First-principles data

compound, symmetry, method, La quadrupolar coupling magnitude [MHz], highest La NQR frequency [MHz], electric field gradient (EFG) Vzz at fluorine nuclei [×10²¹ V/m²], η of the EFG at F
SrLaSe2F, "P4/nmm, No. 129", r²SCAN+rVV10, 40.3, 8.64, -0.42, 0.00